Computed values

According to r²SCAN, SnZr₂P (space group R3m) has a Re(ε) at 633 nm of 6.2 and an optical dielectric constant (imaginary part, 633 nm) of 19. At the r²SCAN level, Rh2TiIn (space group I4/mmm) shows a Re(ε) at 633 nm of 10 and an optical dielectric constant (imaginary part, 633 nm) of 25. According to r²SCAN, Zn₂Au₃Cu₄ (space group P1̄) has a Re(ε) at 633 nm of -14 and an optical dielectric constant (imaginary part, 633 nm) of 4.8. According to r²SCAN, zirconium silicon sulfide (ZrSiS) (space group P4/nmm) has a Re(ε) at 633 nm of 11 and an optical dielectric constant (imaginary part, 633 nm) of 13. According to r²SCAN, ZnRuW (space group P4/nmm) has a Re(ε) at 633 nm of 14 and an optical dielectric constant (imaginary part, 633 nm) of 27. According to r2SCAN+U, PtFeBa₂O₆ (space group Fm3̄m) has a Re(ε) at 633 nm of 7.5 and an optical dielectric constant (imaginary part, 633 nm) of 3.1. At the r²SCAN level, InRhZr (space group Pnma) shows a Re(ε) at 633 nm of 2.5 and an optical dielectric constant (imaginary part, 633 nm) of 22. At the r²SCAN level, AlZr₂Si₂ (space group C2/c) shows a Re(ε) at 633 nm of 3.0 and an optical dielectric constant (imaginary part, 633 nm) of 19. According to r²SCAN, RuAuAl2 (space group Cmmm) has a Re(ε) at 633 nm of -3.9 and an optical dielectric constant (imaginary part, 633 nm) of 11. According to r²SCAN, BeTi (space group Pm3̄m) has a Re(ε) at 633 nm of 11 and an optical dielectric constant (imaginary part, 633 nm) of 29. At the r²SCAN level, AuRhLaCa (space group Amm2) shows a Re(ε) at 633 nm of -2.4 and an optical dielectric constant (imaginary part, 633 nm) of 20. According to r²SCAN, Na2ZrOsO6 (space group Fm-3m) has a Re(ε) at 633 nm of 3.0 and an optical dielectric constant (imaginary part, 633 nm) of 0.25. According to r²SCAN, Mg₆BaGe₂ (space group P4/mmm) has a Re(ε) at 633 nm of -10 and an optical dielectric constant (imaginary part, 633 nm) of 29. At the r²SCAN level, CuMnHf₂ (space group Fm3̄m) shows a Re(ε) at 633 nm of -2.0 and an optical dielectric constant (imaginary part, 633 nm) of 23. According to r²SCAN, Sn₂Sc₅Ge₂ (space group Cmce) has a Re(ε) at 633 nm of 4.3 and an optical dielectric constant (imaginary part, 633 nm) of 16. At the r²SCAN level, D022-TiGa3 (space group I4/mmm) shows a Re(ε) at 633 nm of 18 and an optical dielectric constant (imaginary part, 633 nm) of 21. At the r²SCAN level, ZnNi₂Tb₂ (space group Immm) shows a Re(ε) at 633 nm of 0.04 and an optical dielectric constant (imaginary part, 633 nm) of 21. According to r²SCAN, TaV2W3Mo6 (space group Cmmm) has a Re(ε) at 633 nm of -2.2 and an optical dielectric constant (imaginary part, 633 nm) of 27. At the r²SCAN level, Zr4RhPt (space group I422) shows a Re(ε) at 633 nm of -3.3 and an optical dielectric constant (imaginary part, 633 nm) of 24. According to r²SCAN, Pd₃MgY₂ (space group P3̄m1) has a Re(ε) at 633 nm of -8.4 and an optical dielectric constant (imaginary part, 633 nm) of 4.8. According to r2SCAN+rVV10, Y4NiTe2Se (space group P2/m) has a Re(ε) at 633 nm of 6.5 and an optical dielectric constant (imaginary part, 633 nm) of 6.6. At the r²SCAN level, La2Pd3AlSn4 (space group P-4m2) shows a Re(ε) at 633 nm of 1.8 and an optical dielectric constant (imaginary part, 633 nm) of 20. At the r²SCAN level, YPtSi3 (space group P2/m) shows a Re(ε) at 633 nm of 5.6 and an optical dielectric constant (imaginary part, 633 nm) of 16. At the r²SCAN level, Pd₃S (space group Cmcm) shows a Re(ε) at 633 nm of -6.4 and an optical dielectric constant (imaginary part, 633 nm) of 14.